Computed values

Within PBE, CsLiClBr [R3m] (at 0.5 GPa) is found to have a change in cell volume of -2.988 %. Within r²SCAN, CdSiNSb [P3m1] (at 1 GPa) is found to have a change in cell volume of -1.360 %. Within r²SCAN, ellisite (Tl3AsS3) [R3m] (at 4 GPa) is found to have a change in cell volume of -12.00 %. Zr2HfO6 [P-3m1] (at 5 GPa) was studied in PBE, where its change in cell volume equals -1.983 %. Within PBE, tetragonal IrCoNiSi6 [I4mm] (at 12 GPa) is found to have a change in cell volume of -6.260 %. Within PBE, tetragonal RuNbN2 [P4/mmm] (at 9 GPa) is found to have a change in cell volume of -2.729 %. KBiO2 [R-3m] (at 5 GPa) was studied in r²SCAN, where its change in cell volume equals -5.600 %. Within PBE+D3(BJ), hexagonal WReSe4 [P-6m2] (at 1 GPa) is found to have a change in cell volume of -2.250 %.